First-principles data

the CoMnSi (010) surface [No. 62] (3.5 Å film) was studied in DFT-LDA, where its calculated electronic band gap equals 0.00 eV.